| Compound | Symmetry | System | Method | Result |
|---|---|---|---|---|
| BiSbTa2Se8 | - | two-dimensional structure | DFT (PBEsol) | a-axis lattice constant 3.542 Å; lattice parameter b 6.696 Å; ⟨dNN⟩ 2.619 Å; thickness d from the bottommost to the topmost atom 3.417 Å; average distance from Sb to its 6 nearest neighbors 2.844 Å; average distance from Bi to its 6 nearest neighbors 2.917 Å |
| rhombohedral PdCo | R-3m | - | DFT (PBEsol) | a-axis lattice constant 2.638 Å; unit cell dimension c 12.68 Å |
| rhombohedral ordered CdSe0.5Te0.5 | R3m | As_Se, 1 of 7 replaced | DFT (PBEsol) | a-axis lattice constant 4.422 Å; unit cell dimension c 21.98 Å; average distance from the impurity site to the 4 nearest atoms 2.573 Å; ΔV/V (per-atom volumes) -0.453 % |
| trigonal ordered InAs0.5Sb0.5 | P3m1 | - | DFT (PBEsol) | a-axis lattice constant 4.446 Å; unit cell dimension c 7.323 Å; crystallographic density Dx 5.646 g/cm^3; ⟨dNN⟩ 2.687 Å; average distance from Sb to its 4 nearest neighbors 2.786 Å |